Computed values

Q: What does r²SCAN+rVV10 give for the reaction Si-Si + HF → Si-F + H-Si of one molecule with one Si-Si bond in amorphous silicon nitride with excess silicon and 13 at.% incorporated H (SiN:H, simulated as Si₅₂N₅₆H₁₆) (at one 2.41 Å bond picked as typical, with the attacked Si bonded to 1 H, 2 N and 1 Si, and the leaving Si to 3 N and 1 Si at angles of 107°, 110° and 111° to the bond, with the molecule beside it, before it reacts) (remark: the glass is a bond-switching model)?
A: The Si(attacked)–Si(leaving) distance is 2.42 Å, the d(Si–F) between the attacked atom and the F from the molecule is 2.53 Å, the distance between the F of the molecule and the transferred H is 1.02 Å and the r(leaving Si···transferred H) is 3.43 Å.

Q: What does r²SCAN+rVV10 give for the reaction Si-Si + NH3 → Si-NH2 + H-Si of one molecule with one Si-Si bond in hydrogenated amorphous silicon carbide (SiC:H) with 42% H (modelled as Si40C44H60) (at one 2.39 Å bond picked for a low transition state, with the attacked Si bonded to 2 C and 2 Si, and the leaving Si to 1 H, 2 C and 1 Si at angles of 98°, 116° and 116° to the bond, with the molecule beside it, before it reacts) (remark: the glass is a bond-switching model)?
A: The Si(attacked)–Si(leaving) distance is 2.38 Å, the d(Si–N) between the attacked atom and the N from the molecule is 4.48 Å, the distance between the N of the molecule and the transferred H is 1.02 Å and the r(leaving Si···transferred H) is 5.33 Å.

Task: estimate the r²SCAN+rVV10 result for the reaction Si-Si + NH3 → Si-NH2 + H-Si of one molecule with one Si-Si bond in hydrogenated a-Si containing 10 atomic percent hydrogen (represented by H₁₂Si₁₀₈) (at one 2.48 Å bond picked for a low transition state, with the attacked Si bonded to 1 H and 3 Si, and the leaving Si to 4 Si at angles of 101°, 118° and 126° to the bond, in the product) (remark: a learned potential made the glass).
Answer: Si(attacked)–Si(leaving) distance 4.18 Å, d(Si–N) between the attacked atom and the N from the molecule 1.71 Å, distance between the N of the molecule and the transferred H 2.65 Å and r(leaving Si···transferred H) 1.50 Å

Task: estimate the r²SCAN+rVV10 result for the reaction Si-Si + HF → Si-F + H-Si of one molecule with one Si-Si bond in non-crystalline SiOₓ of composition x = 1.75 (Si₄₀O₇₀ cell) (at one 2.32 Å bond picked as typical, with the attacked Si bonded to 3 O and 1 Si, and the leaving Si to 3 O and 1 Si at angles of 104°, 114° and 115° to the bond, with the molecule beside it, before it reacts) (remark: the glass is a bond-switching model).
Answer: Si(attacked)–Si(leaving) distance 2.32 Å, d(Si–F) between the attacked atom and the F from the molecule 3.57 Å, distance between the F of the molecule and the transferred H 0.95 Å and r(leaving Si···transferred H) 4.67 Å

Task: estimate the r²SCAN+rVV10 result for the reaction Si-Si + NH3 → Si-NH2 + H-Si of one molecule with one Si-Si bond in non-crystalline SiOₓ of composition x = 1.5 (Si₄₄O₆₆ cell) (at one 2.34 Å bond picked as typical, with the attacked Si bonded to 2 O and 2 Si, and the leaving Si to 4 Si at angles of 96°, 97° and 104° to the bond, with the molecule beside it, before it reacts) (remark: the glass is a bond-switching model; other bonds change too).
Answer: Si(attacked)–Si(leaving) distance 2.34 Å, d(Si–N) between the attacked atom and the N from the molecule 5.14 Å, distance between the N of the molecule and the transferred H 1.02 Å and r(leaving Si···transferred H) 4.55 Å